{"formula": "C11b Cr₂Al", "sg": "I4/mmm", "case": "+1% uniaxial strain along [110]", "xc": "RPBE", "electronic DOS in a window of about ±0.2 eV centered on the Fermi energy [states/eV per atom]": 0.900, "⟨v_F⟩ [10⁵ m/s]": 2.572, "E_strain [meV/atom]": 1.030, "tension-positive uniaxial stress [GPa]": 2.765}
{"formula": "hexagonal CuSe", "case": "+2.4% biaxial strain in the (0001) plane", "xc": "PET-OMAD-S (machine-learned potential)", "E_strain [meV/atom]": 12.80, "mean biaxial stress (tension positive) [GPa]": 4.202}